(100)-oriented alpha-ThSi2-type LaSi2 surface, 4.3 Å slab / LDA (remark: doubtful) / density of states within about 0.2 eV of the Fermi level 0.362 states/eV per atom
wurtzite CdSe (space group P63mc), (10-10) surface, 3.8 Å film / LDA / ionization potential 5.85 eV [measured: CdSe (P63mc): ionisation energy 6.65 eV]
(110)-oriented CuPt2Co surface (space group Pmmm, no. 47), 8.6 Å slab / revPBE / density of states within about 0.2 eV of the Fermi level 0.984 states/eV per atom / largest spin moment on one atom 1.994 μB
(001)-oriented TiCr2S4 surface (space group C2/m, no. 12), 5.3 Å slab / r²SCAN+rVV10 (remark: doubtful: it includes the strain energy of another functional's geometry) / surface energy 0.83 J/m2
Ag3In (space group C2/m), (100) surface, 5.0 Å film / PBE / work function 4.36 eV
TiV2HfO8 (space group Cmm2, no. 35) / PBE / volume 11.0 Å³/atom
In3Y, film, in (111) orientation,, ~10 Å thick, outermost In replaced by Mg / WC / work function 2.98 eV
B2 TiZn (space group Pm-3m), (110) surface, 6.6 Å film / PBE (remark: doubtful: it includes the strain energy of another functional's geometry) / surface energy 1.84 J/m2